AgLiCuS2 (No. 119), at 4 GPa by DFT-PBEsol => D(E) averaged from about 0.2 eV below to about 0.2 eV above E_F 0.532 states/eV per atom
Th2Sn (No. 140), on the lattice of Th2Ge by DFT-PBEsol => D(E) averaged from about 0.2 eV below to about 0.2 eV above E_F 0.911 states/eV per atom